Computed values

| Crystal | Symmetry | Case | experimental value | Theory | Remark | Result |
|---|---|---|---|---|---|---|
| SrAg₂Al₂ | I4/mmm | - | - | r²SCAN | - | mass density 5.311 g/cm^3; mean nearest-neighbor separation 2.804 angstrom; lattice parameter a 4.694 angstrom; c lattice constant 10.14 angstrom; mean distance d_avg of the 5 nearest atoms from the Al site 2.642 angstrom |
| OsGa₂ | I4/mmm | - | - | r²SCAN | - | mass density 12.97 g/cm^3; mean nearest-neighbor separation 2.642 angstrom; lattice parameter a 3.208 angstrom; c lattice constant 8.202 angstrom; mean distance d_avg of the 14 nearest atoms from the Ga site 2.822 angstrom |
| PbSn4S5 | C2/m | - | PbSn4S5 (montesite): density = 5.66 g/cm³ (natural, massive; species status uncertain) | r²SCAN | - | mass density 5.608 g/cm^3; mean nearest-neighbor separation 2.881 angstrom; lattice parameter a 13.70 angstrom; b 4.132 angstrom; c lattice constant 10.12 angstrom; conventional-cell β 119.5 deg |
| ordered Mo₀.₅W₀.₅N | P-6m2 | - | - | r²SCAN | - | mass density 10.95 g/cm^3; mean nearest-neighbor separation 2.040 angstrom; lattice parameter a 3.533 angstrom; c lattice constant 4.316 angstrom; mean distance d_avg of the 5 nearest atoms from the Mo site 2.087 angstrom |
| NaLi3Se2 | P-4m2 | - | - | r²SCAN | - | mass density 2.798 g/cm^3; mean nearest-neighbor separation 2.668 angstrom; lattice parameter a 4.392 angstrom; c lattice constant 6.206 angstrom; mean distance d_avg of the 8 nearest atoms from the Se site 2.690 angstrom |
| SrInP | P3m1 | - | - | r²SCAN | - | mass density 4.519 g/cm^3; mean nearest-neighbor separation 2.820 angstrom; lattice parameter a 4.190 angstrom; c lattice constant 5.640 angstrom; mean distance d_avg of the 6 nearest atoms from the P site 2.867 angstrom |
| GeTiO₄ | Cc | biaxial ε∥ = +2%, (100) plane | - | r²SCAN | doubtful: the cells may differ in a second way, such as a distortion that only some of them made, so their differences needn't come from the stated change | mass density 2.453 g/cm^3; relative change in the (100) interplanar spacing -0.757 % |
| Al₃Zn₅P₄ | Cm | - | - | GGA-PBEsol | - | mass density 4.620 g/cm^3; mean nearest-neighbor separation 2.500 angstrom; lattice parameter a 22.25 angstrom; b 3.202 angstrom; c lattice constant 5.538 angstrom; conventional-cell β 104.4 deg |
| Pt₂Ag | I4/mmm | - | - | r²SCAN | - | mass density 17.37 g/cm^3; mean nearest-neighbor separation 2.759 angstrom; lattice parameter a 2.759 angstrom; c lattice constant 12.51 angstrom; mean distance d_avg of the 12 nearest atoms from the Ag site 2.846 angstrom |
| ordered BaYAgSTe₀.₅Se₁.₅ | Cm | - | - | GGA-PBEsol | - | mass density 5.933 g/cm^3; mean nearest-neighbor separation 2.703 angstrom; lattice parameter a 13.99 angstrom; b 4.210 angstrom; c lattice constant 10.42 angstrom; conventional-cell β 90.14 deg |
| In₂BiS | R-3m | - | - | GGA-PBEsol | - | mass density 7.585 g/cm^3; mean nearest-neighbor separation 2.894 angstrom; lattice parameter a 3.991 angstrom; c lattice constant 22.41 angstrom; mean distance d_avg of the 6 nearest atoms from the S site 2.816 angstrom |
| SrPdP | P-6m2 | - | - | r²SCAN | - | mass density 5.644 g/cm^3; mean nearest-neighbor separation 2.681 angstrom; lattice parameter a 4.131 angstrom; c lattice constant 4.479 angstrom; mean distance d_avg of the 3 nearest atoms from the Pd site 2.385 angstrom |
| Ga₄NSb₃ | Pmm2 | - | - | r²SCAN | - | mass density 5.807 g/cm^3; mean nearest-neighbor separation 2.307 angstrom; lattice parameter a 4.066 angstrom; b 8.249 angstrom; c lattice constant 5.611 angstrom; mean distance d_avg of the 4 nearest atoms from the Sb site 2.638 angstrom |
| Cu2CdSiSeTe3 | Cm | - | - | r²SCAN | - | mass density 5.706 g/cm^3; mean nearest-neighbor separation 2.484 angstrom; lattice parameter a 8.536 angstrom; b 8.568 angstrom; c lattice constant 7.157 angstrom; conventional-cell β 125.8 deg |
| ordered Hf₀.₅Zr₁.₅N₂Se | Cm | - | - | HSE | - | mass density 7.320 g/cm^3; mean nearest-neighbor separation 2.290 angstrom; lattice parameter a 14.68 angstrom; b 3.628 angstrom; c lattice constant 6.281 angstrom; conventional-cell β 115.3 deg |
| K₃Na₃Sb₂AsH₃ | R3 | - | - | r²SCAN | - | mass density 2.533 g/cm^3; mean nearest-neighbor separation 2.342 angstrom; lattice parameter a 9.174 angstrom; c lattice constant 13.70 angstrom; average Sb nearest-neighbor distance 1.742 angstrom; average As nearest-neighbor distance 1.545 angstrom |